Simulation summary

Q: What does HSE06 ΔSCF on r²SCAN+rVV10 geometries give for a surface Zr atom (bonded to 7 O, and to N of the adsorbate; 1.1 Å below the adsorbate-free surface's top heavy atom) beside the adsorbed product of the step O-H* + O-Hf(C5H5)(NMe2)2* → (O)2Hf(C5H5)(NMe2)* + HNMe2 (earlier: HfCp(NMe2)3 binds at O-H and loses NMe2 as HNMe2) on hydroxylated monoclinic ZrO2(-111), with 4.5 bridging OH per nm² (coverage 0.75 per nm²) (remark: its lab check passed, but had no case like this; the product may have lower forms; less sure for a transition metal in a compound)?
A: The core-level Zr 3d5/2 binding-energy shift (relative to the substrate's own line) is 0.26 eV.